{"compound": "bare Ru(0001) surface", "system": "reaction TaCl5 → TaCl4* + Cl* (dissociative adsorption), 1.01 nm² cell", "method": "r2SCAN+rVV10", "zero-point correction to the activation barrier (from the adsorbed state) [eV]": 0.00, "zero-point correction to the transition-state energy (relative to the separated reactants) [eV]": 0.01, "zero-point correction to the adsorption energy before reaction [eV]": 0.01, "zero-point correction to the reaction energy (from the separated reactants to the product) [eV]": 0.01}
{"compound": "Al-substituted rutile TiO2 with interstitial hydrogen (8-f.u. supercell, 1 Al_Ti, 1 H_i)", "system": "lowest arrangement found, (101) film clamped to the lattice of IrO2, space group P1", "method": "DD-PBE0 on r2SCAN+rVV10 geometries", "remark": "not checked against measurements; for one orientation of the dopants", "theoretical band gap [eV]": 3.5}
{"compound": "amorphous Ga-Zn-O with Ga:Zn = 1:2", "system": "H atom (neighbours Zn at 1.68 Å (which has 3 O), Zn at 1.85 Å (4 O); nearest O at 2.51 and 2.54 Å) with the most spin in its sphere at interstitial H (charge 0; as H on metal; nearest metals Zn at 1.7 Å, Zn at 1.9 Å, Ga at 2.9 Å, Zn at 3.6 Å and Ga at 3.7 Å)", "method": "HSE06 on r2SCAN geometries", "remark": "a learned potential made the glass; the structure isn't a minimum in HSE06; this form is never the stable one in HSE06", "isotropic ¹H hyperfine coupling [MHz]": 798, "principal ¹H hyperfine value (smallest in size) [MHz]": 796, "principal ¹H hyperfine value (middle in size) [MHz]": 798, "principal ¹H hyperfine value (largest in size) [MHz]": 801}
{"compound": "the reaction CF4* → CF3* + F* on Ir(211)", "method": "RPBE//rev-vdW-DF2", "remark": "the barrier may be too low, as DFT didn't follow the whole path", "activation barrier from the adsorbed reactant [eV]": 1.64, "energy of the transition state relative to the gas-phase reactant [eV]": 1.73}
{"compound": "Mg_Al at the Σ5 (310)[001] STGB of CsCl-type NiAl", "system": "one solute atom per 0.78 nm²", "method": "PBEsol", "remark": "not checked against measurements", "Rice-Wang change in the work of separation per solute atom (negative if embrittling) (solute left where the cleavage finds it) [eV]": -0.04}
{"compound": "gas-phase dissociative ionization e⁻ + MoCp2Br → MoCpBr + Cp⁺ + 2 e⁻", "method": "PBE0-D3(BJ)//ωB97X-D3(BJ)", "remark": "not checked against measurements", "thermochemical threshold energy at 0 K [eV]": 11.82}
{"compound": "monoclinic hafnium oxide", "space_group": "P21/c, #14", "system": "Au incorporated on the Hf sublattice, net spin 0 μB at charge -3 and 1 μB at charge -4", "method": "HSE06", "remark": "it has rearranged away from the named sites; one charge is never the lowest (negative U); from an extrapolated curve; such values missed their lab check", "relaxation energy (charge -4, from the geometry of charge -3) [eV]": 1.50, "Huang Rhys factor (charge -4, from the geometry of charge -3)": 73}
{"compound": "Ti(CH3)Cl* dissociation into Ti(CH3)* and Cl* on the Si-terminated C49-TiSi2(021) surface (a < c < b)", "method": "RPBE//rev-vdW-DF2", "remark": "this method puts whole depositions too far uphill", "reaction energy (each species adsorbed separately) [eV]": 0.34}
{"compound": "In-Ga-Zn oxide (amorphous, 2:1:3 metal atomic ratio)", "system": "O atom (bonded to 2 In, 1 Ga and 1 Zn at 1.93 to 2.27 Å), defect-free, quenched sample 1", "method": "r2SCAN with semicore states", "remark": "such values missed their lab check; a learned potential made the glass", "quadrupole coupling C_Q of ¹⁷O [MHz]": -2.43}
{"compound": "OH-covered SiO2 (0001) surface (α-quartz model) with 9.7 silanediol-type hydroxyls per nm², counted as OH", "system": "etch step (*O)2Si(OH)2 + HCl(g) → (*O)SiCl(OH)2 + *OH (HCl breaking the Si-O back bond), 1.44 nm² cell", "method": "r2SCAN+rVV10", "Bader charge of the reacting O atom at the transition state [e]": -1.48, "Bader charge of the reacting Si atom at the transition state [e]": 3.26, "Bader charge of the reacting Cl atom at the transition state [e]": -0.77, "Bader charge of the reacting H atom at the transition state [e]": 0.63}
{"compound": "free-standing Hf0.5Zr0.5O2 slab (parent phase: polar orthorhombic Pca21, orientation: (011), cation layers: 8)", "system": "polar axis c, Hf and Zr in alternate planes, with 2 H2O taken up on each face and 1 × (H⁺ taken off on the positive face and H⁺ added on the negative face) per 37 Å² cell", "method": "r2SCAN on r2SCAN+rVV10 geometries", "remark": "not checked against measurements; sensitive to the arrangement of H", "vacuum level at the polarization's positive face minus that at its negative face [eV]": 1.37}
{"compound": "V_O + F near the interface of a-SiO2 on a-InGaZnO4 (model 2)", "system": "1.7 Å into the amorphous SiO2 from interface 1", "method": "HSE06", "remark": "one site in one model; shallow levels aren't counted; a nearby site is lower; a lower state of another sort isn't counted", "stable charge across the gap of amorphous InGaZnO4 [e]": 1}
{"compound": "second transition state in the aqueous cleavage of the Ge-Ge bond of Ge(SiH3)2(OH)-GeH3 (a cluster model of SiGe) by water", "system": "3 further explicit waters, in pure water, associative path; at this point: Ge-Ge breaks", "method": "B3LYP-D4/C-PCM", "Ge-Ge distance (bond to the leaving group) [Å]": 3.753, "magnitude of the imaginary frequency [cm-1]": 40}
{"compound": "the reaction Al(Me-amd)(C2H5)* → Al(Me-amd)* + C2H5* on Al-terminated θ-CuAl2(001)", "system": "Me-amd: N,N'-dimethylacetamidinate", "method": "harmonic transition-state theory on RPBE//rev-vdW-DF2", "log10 of the forward rate constant in s⁻¹ (200 °C)": 1.7, "log10 of the forward rate constant in s⁻¹ (300 °C)": 3.5, "log10 of the forward rate constant in s⁻¹ (400 °C)": 4.9, "log10 of the backward rate constant in s⁻¹ (300 °C, per site at unit coverages)": 6.9}
{"compound": "intermediate of the gas-phase ligand exchange Ta((CH3)3CN)(N(CH3)2)3 + AlH3 → TaH((CH3)3CN)(N(CH3)2)2 + AlH2(N(CH3)2)", "system": "singlet, with both the old and the new bonds", "method": "PW6B95-D3(BJ)//ωB97X-D3(BJ)", "remark": "not checked against measurements", "enthalpy at 298 K relative to the separated reactants [kJ/mol]": -156.6}
{"compound": "short-circuited TiN(111)/Pca2_1-Hf0.5Zr0.5O2(001)/TiN(111) heterostructure with each electrode terminated by its Ti plane", "system": "8 cation planes thick, ordered alloy, rock-salt TiN strained to fit the film, abrupt single-domain model, polarization counted from cubic fluorite, with 1/2 F added for each outermost cation at its top interface, at the bottom electrode", "method": "LDA on r2SCAN+rVV10 geometries", "remark": "the same calculation in r2SCAN+rVV10 missed its lab check; sensitive to spin; includes any change in the interface's bonding", "change in the electron barrier on polarization switching (pointing away from the electrode minus toward it) [eV]": 0.30}
{"compound": "amorphous In-Ga-Zn oxide (In:Ga:Zn = 1:1:2)", "system": "O atom (bonded to 1 In, 1 Ga and 1 Zn; 3.78 Å from the defect) at interstitial H (charge -1; as a hydroxyl; nearest metals Ga at 2.4 Å, In at 2.6 Å, Zn at 2.9 Å, Ga at 3.1 Å and Ga at 3.3 Å)", "method": "HSE06 on r2SCAN geometries", "remark": "such values missed their lab check; a learned potential made the glass; metals trap two of the electrons, and in HSE06 such forms are almost never as stable as charge +1; includes a lasting rearrangement of the glass", "quadrupole coupling C_Q of ¹⁷O [MHz]": 4.77}
{"compound": "free-standing ZrO2 slab (parent phase: polar orthorhombic Pca21, orientation: (101), cation layers: 8)", "system": "polar axis c, with 3 NH3 taken up on each face per 37 Å² cell", "method": "r2SCAN+rVV10", "remark": "not checked against measurements", "energy of the crystal that it was cut from relative to the bulk monoclinic (P21/c) phase [meV per cation]": 34.8}
{"compound": "aluminum nitride", "system": "Au incorporated on the Al sublattice, charge +1, 3 unpaired electrons, no free-carrier scattering, averaged over directions", "method": "r2SCAN + T-matrix and Boltzmann transport", "remark": "this method missed its lab check on dopants that give free carriers; the defect's scattering is probably a little low; leaves out scattering by the defect's spin or reorientation", "lattice thermal conductivity at 300 K (1e17 defects/cm³) [W/(m K)]": 340, "lattice thermal conductivity at 300 K (1e18 defects/cm³) [W/(m K)]": 322, "lattice thermal conductivity at 300 K (1e19 defects/cm³) [W/(m K)]": 256, "lattice thermal conductivity at 300 K (1e20 defects/cm³) [W/(m K)]": 115, "lattice thermal conductivity at 300 K (1e21 defects/cm³) [W/(m K)]": 26.3}
{"compound": "clean Ge(100)-p(2×2) with buckled dimers", "system": "Cl atom (in Cl2HSi; bonded to Si; one of 2 alike) of reacted SiHCl3 (split into Cl2HSi (on Ge) and Cl (on Ge)), coverage 0.78 per nm²", "method": "PBEsol ΔSCF on r2SCAN+rVV10 geometries", "remark": "not checked against measurements; other products may be lower", "core-level Cl 2p3/2 binding-energy shift (relative to Cl bonded to Si in gaseous SiHCl3) [eV]": -2.18}
{"compound": "polar o-Hf0.5Zr0.5O2 co-doped on the cation sublattice with Al (3.12%) and Ta (3.12%)", "system": "stress-free, one quasi-random Hf15Zr15AlTaO64 cell, uniform polarization reversal with oxygen crossing the cation planes, through Pbcm", "method": "HSE06 on r2SCAN+rVV10 geometries", "theoretical band gap (at the transition state) [eV]": 5.3}
{"compound": "Σ61 (650)[001] symmetric tilt grain boundary in fcc Al", "method": "r2SCAN", "remark": "not checked against measurements", "work of separation to the crystal's plain, relaxed faces [J/m²]": 1.83, "work of cleaving the perfect crystal on the boundary's planes [J/m²]": 2.25}
{"compound": "CH2CH* + O* -> CH2C* + OH* on Ni (111)", "method": "harmonic transition-state theory on RPBE//rev-vdW-DF2", "log10 of the forward rate constant in s⁻¹ (200 °C, per site at unit coverages)": 2.7, "log10 of the forward rate constant in s⁻¹ (300 °C, per site at unit coverages)": 4.6, "log10 of the forward rate constant in s⁻¹ (400 °C, per site at unit coverages)": 5.9, "log10 of the backward rate constant in s⁻¹ (300 °C, per site at unit coverages)": 3.3}
{"compound": "β-gallium oxide", "space_group": "C2/m, #12", "system": "vacant Ga site complexed with Ge incorporated on the Ga sublattice, charge 0, spin 1, on the Ga site with 4 O at a mean 1.84 Å and the Ga site with 4 O at a mean 1.84 Å, about C2h symmetry, nucleus: Ga with 4 O at 1.83 to 1.86 Å, 4.28 Å from the atom with the most spin, mean of 2 alike", "method": "HSE06", "quadrupole coupling eQVzz/h of ⁶⁹Ga [MHz]": 15.4, "field-gradient asymmetry η": 0.75, "net spin on the atom (in its Voronoi cell) [electrons]": 0.000}